Simulation summary

crystal; space group; functional; ΔEf [eV per atom]
IrTeI; Pmmn; r²SCAN+rVV10; -0.22